[r2SCAN+D4] tetragonal In3GaAs4 (#115), In_Ga^{0}, 32-atom cell, from the pure elements (remark: doubtful: it includes the strain energy of another functional's geometry): energy of formation = -0.04 eV
[r²SCAN] orthorhombic Au5In3 (#63), H_i^{0}, 32-atom cell, Au-rich: energy of formation = 0.57 eV
[PBEsol] orthorhombic Mo2Ru3Co3 (#38), Mo_Co^{0} (site 2 of 2), 32-atom cell, from the pure elements: energy of formation = 0.80 eV
[r²SCAN] TaP (I41md), neutral Ta interstitial, 36-atom cell, Ta-rich: energy of formation = 6.83 eV
[PET-OMAD-S (machine-learned potential)] CaSb3 (C2/m), neutral Sb interstitial, 32-atom cell, Sb-rich: energy of formation = 1.40 eV
[SevenNet-0 (machine-learned potential)] monoclinic In4Ga2PAs5 (#6), In_Ga^{0} (site 1 of 2), 24-atom cell, from the pure elements: energy of formation = 0.26 eV
[r2SCAN+SOC] trigonal GaAl2N2P (#156), P_i^{0}, 24-atom cell, from the pure elements: energy of formation = 4.12 eV
[LDA] rhombohedral HfSeH2 (#160), v_H^{0} (site 1 of 2), 32-atom cell, from the pure elements (remark: doubtful: it includes the strain energy of another functional's geometry): energy of formation = 1.04 eV